DFT results

Formula	System	Functional	Remark	Result
amorphous HfO2 with 6.7 OH per nm²	tetrakis(tert-butoxo)hafnium adsorbed on a full inhibitor layer of acetylacetone (enol) (bound by Hacac + OH* → C5H7O2* + H2O; 3.3 per nm²), 1.19 nm² cell	ωB97M-V//r2SCAN+rVV10	not checked against measurements; crowded by its periodic images; one patch of a glass that a learned potential made	non-dissociative adsorption energy (negative if bound) -1.19 eV
low-density non-crystalline InGaZnO4 (mass density 5.24 g/cm³)	Ga atom (bonded to 4 O; 3.54 Å from the defect) at interstitial H (charge -1; as a hydroxyl; nearest metals In at 2.6 Å, Zn at 2.6 Å, Ga at 3.0 Å, Ga at 3.0 Å and Ga at 3.1 Å)	r2SCAN	such values missed their lab check; a learned potential made the glass; metals trap two of the electrons, and in HSE06 such forms are almost never as stable as charge +1	⁷¹Ga quadrupolar coupling constant C_Q -4.3 MHz; electric field gradient asymmetry parameter 0.50